Simulation summary

compound & symmetry & case & method & mean density of states in a window of roughly ±0.2 eV centred on E$_F$ [states/eV per atom] \\
\hline
HfZrN$_2$(11$\bar{2}$0) surface & P$\bar{6}$m2 & 9.4 Å slab & vdW-DF-cx & 0.497 \\
MoOs & P-6m2 & (11-20) surface, 9.6 Å film & DFT (PBE) & 0.790 \\